Simulation summary

tetragonal Hf2MoCo6Al3 (space group P4/mmm, #123), biaxially strained by +3.6% in the (001) plane, cell otherwise fixed by DFT (PBEsol) -> magnetic moment 0.37 μB per atom
LiNbPtZn (space group F-43m) by r2SCAN meta-GGA -> formation energy -0.52 eV per atom